DFT results

| Compound | Space group | Case | Functional | Remark | ω_max(Γ) [cm-1] |
|---|---|---|---|---|---|
| LiNbO2 | P63/mmc | +2% uniaxial strain along [11-20] | GGA-PBEsol | without LO-TO splitting | 695 |